Computed values

[DFT-r2SCAN] a-In–Ga–Zn–O with cation ratio In:Ga:Zn = 3:1:1, In atom (bonded to 5 O; to 6 O without the defect; 3.96 Å from the defect) at interstitial H (charge -1; as a hydroxyl; nearest metals Ga at 2.6 Å, Ga at 2.7 Å, In at 2.7 Å, In at 2.8 Å and In at 3.2 Å) (remark: such values missed their lab check, which had only other elements; a learned potential made the glass; metals trap two of the electrons, and in HSE06 such forms are almost never as stable as charge +1): C_Q(¹¹⁵In) = -339 MHz, electric-field-gradient (EFG) asymmetry η = 0.44
[LAK on r2SCAN geometries] amorphous indium gallium oxide with an atomic In:Ga ratio of 2:1, In atom (bonded to 5 O; 2.89 Å from the defect) at interstitial H (charge -1; as a hydroxyl; nearest metals In at 2.8 Å, In at 2.9 Å, Ga at 2.9 Å, In at 3.0 Å and In at 3.1 Å) (remark: such values missed their lab check, which had only other elements; a learned potential made the glass; metals trap two of the electrons, and in HSE06 such forms are almost never as stable as charge +1; includes a lasting rearrangement of the glass): C_Q(¹¹⁵In) = -205 MHz